Computed values

| Compound | Symmetry | Case | Method | Remark | Result |
|---|---|---|---|---|---|
| SnPb₃Ge₄Si₄ | P1 | - | WC | - | density of states N(E) averaged over approximately E_F ± 0.4 eV 0.122 states/eV per atom |
| TiAg | P3̄m1 | m/n superlattice, m = 4, n = 4 | rMS-RPBEl | - | density of states N(E) averaged over approximately E_F ± 0.4 eV 0.826 states/eV per atom |
| Sc₂MnAgC | P4/mmm | uniaxially strained by +1.5% along [001], zero transverse strain | r2SCAN | - | density of states N(E) averaged over approximately E_F ± 0.4 eV 0.486 states/eV per atom; maximum zone-centre phonon frequency ω_max of the modelled cell 679.1 cm-1; maximum local spin moment 3.178 Bohr magnetons; total energy per atom referenced to zero strain 2.600 meV atom⁻¹; uniaxial stress (+ tensile, − compressive) 3.319 GPa |
| Zr₄Ta₄ZnAu₃ | I4mm | - | SOGGA | - | density of states N(E) averaged over approximately E_F ± 0.4 eV 0.821 states/eV per atom |
| Y2Co2RhGe | C2/m | - | WC | - | density of states N(E) averaged over approximately E_F ± 0.4 eV 0.919 states/eV per atom |
| Nb₂V₄N₃ | C2 | - | N12 | - | density of states N(E) averaged over approximately E_F ± 0.4 eV 0.621 states/eV per atom; enthalpy of mixing ΔH_mix from the P3̄1m end members Nb₂N and V₂N 56.61 meV atom⁻¹ |
| TiSi₅Mo₂Ru₄ | I4/mmm | - | r2SCAN | - | density of states N(E) averaged over approximately E_F ± 0.4 eV 0.480 states/eV per atom |
| Ru₂CoNi₂ | C2/m | - | PBEsol+SOC | - | density of states N(E) averaged over approximately E_F ± 0.4 eV 1.338 states/eV per atom; maximum local spin moment 1.714 Bohr magnetons; maximum magnitude of the site-projected orbital moment 0.084 Bohr magnetons; enthalpy of mixing ΔH_mix from the R3̄m end members Ru₂Co₃ and Ru₂Ni₃ 6.308 meV atom⁻¹ |
| Ru₂N | Pnnm | lattice parameters set to Ru₂C values | r²SCAN+SOC | - | density of states N(E) averaged over approximately E_F ± 0.4 eV 0.850 states/eV per atom |
| La₄Pt₄SbP₃ | Imm2 | - | LDA | - | density of states N(E) averaged over approximately E_F ± 0.4 eV 0.445 states/eV per atom |
| MgPbGeO₄ | Pmc2₁ | - | LDA | - | density of states N(E) averaged over approximately E_F ± 0.4 eV 0.156 states/eV per atom |
| TiFe5 | Cmmm | - | r2SCAN | doubtful | density of states N(E) averaged over approximately E_F ± 0.4 eV 0.684 states/eV per atom; degree of spin polarisation around E_F -48.07 %; maximum local spin moment 2.609 Bohr magnetons |
| Rh₂Cd₃AuZn₆ | I4mm | - | r2SCAN | - | density of states N(E) averaged over approximately E_F ± 0.4 eV 0.295 states/eV per atom; maximum zone-centre phonon frequency ω_max of the modelled cell 230.7 cm-1 |
| WTi₅C₆ | P6̄m2 | - | PBEsol | - | density of states N(E) averaged over approximately E_F ± 0.4 eV 0.433 states/eV per atom |
| Y5Zn | P4/mmm | - | r²SCAN+rVV10 | - | density of states N(E) averaged over approximately E_F ± 0.4 eV 1.318 states/eV per atom |
| TiOs | R3̄m | - | LDA | - | density of states N(E) averaged over approximately E_F ± 0.4 eV 0.224 states/eV per atom |
| ZrNi₃ | Fmmm | - | LDA | - | density of states N(E) averaged over approximately E_F ± 0.4 eV 0.898 states/eV per atom |
| MgCdGe₄ | P2/m | - | LDA | - | density of states N(E) averaged over approximately E_F ± 0.4 eV 0.279 states/eV per atom; enthalpy of mixing ΔH_mix from the R3̄m end members MgGe₂ and CdGe₂ 4.540 meV atom⁻¹ |
| TiSn3Se8 | P2/m | +3.6% uniaxial strain along [100] | r2SCAN | - | density of states N(E) averaged over approximately E_F ± 0.4 eV 0.228 states/eV per atom |
| Y₂ScPt₆Pd₃ | C2/m | (010) in-plane biaxial strain of +1.5% | LDA (VWN) | - | density of states N(E) averaged over approximately E_F ± 0.4 eV 0.707 states/eV per atom |
| Sr2YScPt4Zn2 | C222 | - | AM05 | - | density of states N(E) averaged over approximately E_F ± 0.4 eV 0.516 states/eV per atom; enthalpy of mixing ΔH_mix from the I4̄m2 end members SrScPt₂Zn and SrYPt₂Zn 1.206 meV atom⁻¹ |
| TiNbPd₄ | Cmmm | - | SOGGA | - | density of states N(E) averaged over approximately E_F ± 0.4 eV 0.539 states/eV per atom |
| PtNi₄ | I4/m | - | PBEsol | - | density of states N(E) averaged over approximately E_F ± 0.4 eV 1.470 states/eV per atom; degree of spin polarisation around E_F -55.77 %; maximum local spin moment 0.672 Bohr magnetons |
| GeSi₁₁C₂ | R3m | under uniaxial strain of -1.6% in the [0001] direction | r2SCAN | - | density of states N(E) averaged over approximately E_F ± 0.4 eV 0.070 states/eV per atom; total energy per atom referenced to zero strain 3.411 meV atom⁻¹; uniaxial stress (+ tensile, − compressive) -3.938 GPa |